Computed values

non-crystalline InGaZnO4, O atom (bonded to 3 In and 1 Zn; 3.28 Å from the defect) at an O vacancy holding one H (charge +1; as H on metal; the missing O was bonded to 1 Ga and 3 Zn; nearest metals Zn at 1.8 Å, Zn at 1.9 Å, Zn at 2.6 Å, Ga at 3.0 Å and In at 3.4 Å) | r2SCAN meta-GGA (remark: such values missed their lab check; a learned potential made the glass) | quadrupole coupling C_Q of ¹⁷O -3.20 MHz | field-gradient asymmetry η 0.39